DFT results

| Crystal | Space group | System | Method | Result |
|---|---|---|---|---|
| monoclinic NbVAs<sub>2</sub>Br<sub>2</sub> | Cm | 2D sheet, layer number N = 1 | PBE+D3(BJ) | electronic DOS in a window of about ±0.2 eV centered on the Fermi energy 0.703 states/eV per atom; spin polarization near the Fermi level -34.19 %; max. atomic spin moment m<sub>s</sub> 0.771 μB |
| tantalum carbide | - | slab cut parallel to the (11-20) plane, ~11 Å thick | GGA-PBEsol | electronic DOS in a window of about ±0.2 eV centered on the Fermi energy 0.609 states/eV per atom |
| SnPd | - | slab cut parallel to the (100) plane, ~9 Å thick | PW91 | electronic DOS in a window of about ±0.2 eV centered on the Fermi energy 0.418 states/eV per atom |
| trigonal Sn<sub>2</sub>GePb | P3m1 | - | GGA-PBE | electronic DOS in a window of about ±0.2 eV centered on the Fermi energy 0.238 states/eV per atom; average electron speed at the Fermi level 4.001 10⁵ m/s |
| rutile vanadium dioxide | P4<sub>2</sub>/mnm | - | DFT-LDA | electronic DOS in a window of about ±0.2 eV centered on the Fermi energy 0.666 states/eV per atom; spin polarization near the Fermi level 46.54 %; max. atomic spin moment m<sub>s</sub> 0.845 μB |
| manganese aluminum germanide | - | slab cut parallel to the (100) plane, thickness ≈ 10 Å, Fe substituted for the outermost Mn | r²SCAN | electronic DOS in a window of about ±0.2 eV centered on the Fermi energy 0.415 states/eV per atom; spin polarization near the Fermi level -25.05 %; max. atomic spin moment m<sub>s</sub> 2.881 μB |
| trigonal SiAl<sub>2</sub>(10-10) surface | P-3m1 | 22.2 Å thin film | LDA (VWN) | electronic DOS in a window of about ±0.2 eV centered on the Fermi energy 0.399 states/eV per atom |
| Mo2AsP | Pmc21 | (010) surface, 6.4 Å film | DFT-LDA | electronic DOS in a window of about ±0.2 eV centered on the Fermi energy 0.702 states/eV per atom |